rev-vdW-DF2 run on Ag3Ga2Zn3 in P-6m2 finished: mean density of states in a window of roughly ±0.2 eV centred on E_F = 0.238 states/eV per atom
WC run on Ag2Nb2O3Se3 in R3 finished: mean density of states in a window of roughly ±0.2 eV centred on E_F = 0.522 states/eV per atom
RPBE run on Co2NiS2Sn2 in C2/m finished: mean density of states in a window of roughly ±0.2 eV centred on E_F = 0.749 states/eV per atom
PBE run on Sc in R-3m finished: mean density of states in a window of roughly ±0.2 eV centred on E_F = 1.972 states/eV per atom, avg. Fermi velocity v_F = 1.985 10⁵ m/s, structural energy difference ΔE relative to the hcp phase = 14.11 meV per atom
r²SCAN run on Ni3Pd in Fm-3m, at 8 GPa finished: mean density of states in a window of roughly ±0.2 eV centred on E_F = 0.990 states/eV per atom, avg. Fermi velocity v_F = 3.555 10⁵ m/s, spin polarization P close to the Fermi level = -73.43 %, largest single-site spin moment (m_max) = 0.769 μB
PBEsol run on Pb2CGe in P-4m2 finished: mean density of states in a window of roughly ±0.2 eV centred on E_F = 0.316 states/eV per atom
PBE+rVV10L run on VNbO4 in Cmmm, +3% biaxial strain in the (010) plane finished: mean density of states in a window of roughly ±0.2 eV centred on E_F = 0.578 states/eV per atom, spin polarization P close to the Fermi level = 86.69 %, largest single-site spin moment (m_max) = 1.600 μB
PBEsol run on MnTe in P63/mmc (remark: doubtful) finished: mean density of states in a window of roughly ±0.2 eV centred on E_F = 0.407 states/eV per atom
PW91 run on PtSi in Pmmn, at 8 GPa finished: mean density of states in a window of roughly ±0.2 eV centred on E_F = 0.125 states/eV per atom
PBEsol run on RbLi4La in P6/mmm, -3% uniaxial strain along [0001], other dimensions held finished: mean density of states in a window of roughly ±0.2 eV centred on E_F = 0.874 states/eV per atom, strain energy = 1.825 meV per atom, longitudinal stress in uniaxial tension (+) or compression (−) = -0.447 GPa
SCAN run on MoNbSe2Te2 in P-6m2 finished: mean density of states in a window of roughly ±0.2 eV centred on E_F = 0.801 states/eV per atom
revPBE run on Al6CuPt2 in I4/mmm, (001) plane strained biaxially by +1.5%, remaining dimensions unchanged finished: mean density of states in a window of roughly ±0.2 eV centred on E_F = 0.374 states/eV per atom
PBE+D3(BJ) run on VWN2Se2 in P4/mmm, -3% biaxial strain in the (001) plane (remark: doubtful: the average over energy may be far from the value at the Fermi level itself, and can even change the other way) finished: mean density of states in a window of roughly ±0.2 eV centred on E_F = 0.652 states/eV per atom, spin polarization P close to the Fermi level = 6.40 %
PBE run on ordered Mo0.5W0.5 in Cmmm, lattice fixed to that of TiW finished: mean density of states in a window of roughly ±0.2 eV centred on E_F = 0.539 states/eV per atom, avg. Fermi velocity v_F = 7.400 10⁵ m/s
SCAN run on FePd3 in Pmmm finished: mean density of states in a window of roughly ±0.2 eV centred on E_F = 0.593 states/eV per atom, avg. Fermi velocity v_F = 4.726 10⁵ m/s, spin polarization P close to the Fermi level = -54.05 %, largest single-site spin moment (m_max) = 3.381 μB; vs experiment: FePd3 (phase not stated): ordered moment = 3 μB (for Fe)
PBE+D3(BJ) run on Sn2SSe2Te in P3m1, +2% biaxial strain in the (0001) plane, other dimensions held finished: mean density of states in a window of roughly ±0.2 eV centred on E_F = 0.212 states/eV per atom, strain energy = 7.334 meV per atom, direction-averaged in-plane stress σ_ip (positive for tension) = 2.221 GPa
PBEsol run on ZrAs in Fm-3m, +1.5% biaxial strain in the (001) plane finished: mean density of states in a window of roughly ±0.2 eV centred on E_F = 0.514 states/eV per atom, avg. Fermi velocity v_F = 7.151 10⁵ m/s, direction-averaged in-plane stress σ_ip (positive for tension) = 4.634 GPa
PBE run on Sn4GeSi3 in Pm, -3% uniaxial strain along [010] finished: mean density of states in a window of roughly ±0.2 eV centred on E_F = 0.097 states/eV per atom, strain energy = 6.014 meV per atom, longitudinal stress in uniaxial tension (+) or compression (−) = -2.170 GPa
PBE run on AlGaNSb in Pmm2 finished: mean density of states in a window of roughly ±0.2 eV centred on E_F = 0.317 states/eV per atom, avg. Fermi velocity v_F = 7.434 10⁵ m/s
PW91 run on B2 RuTa in Pm-3m finished: mean density of states in a window of roughly ±0.2 eV centred on E_F = 1.566 states/eV per atom, avg. Fermi velocity v_F = 3.333 10⁵ m/s
PW91 run on ordered Ta0.5Nb0.5Co3 in P-6m2, uniaxial strain ε = -1.2% along [0001] finished: mean density of states in a window of roughly ±0.2 eV centred on E_F = 0.913 states/eV per atom
vdW-DF-C09 run on PbCdS2 in P-6m2, on the lattice of PbZnS2 finished: mean density of states in a window of roughly ±0.2 eV centred on E_F = 0.533 states/eV per atom
PBE run on FeLa2O6Ti in Fm-3m finished: mean density of states in a window of roughly ±0.2 eV centred on E_F = 0.622 states/eV per atom, spin polarization P close to the Fermi level = -26.57 %, largest single-site spin moment (m_max) = 2.124 μB
LDA run on C6GePb3 in R3m finished: mean density of states in a window of roughly ±0.2 eV centred on E_F = 0.190 states/eV per atom